Task: estimate the DFT (r2SCAN) result for the (10-14) surface plane of ScNi3Ga2 (space group P6_3/mmc) (remark: on (10−14), next to Ni and Sc).
Answer: energy of NH3's fragments side by side in r2SCAN -1.91 eV

Q: What does DFT (r2SCAN) give for the (021) surface plane of Dy3Co3Zn (space group Cmcm) (remark: on (021), next to Co and Dy)?
A: The energy of NH3's fragments side by side in r2SCAN is -1.94 eV.

Q: What does DFT (r2SCAN) give for the (100) surface plane of Ce3AsS3 (space group P2_13) (remark: on (100), N next to Ce, H to As)?
A: The energy of NH3's fragments side by side in r2SCAN is -1.43 eV.

Task: estimate the DFT (r2SCAN) result for the (001) surface of Y4ZrN5 (space group I4/m) (remark: on (001), N next to Y, H to N).
Answer: energy of NH3's fragments side by side in r2SCAN -0.83 eV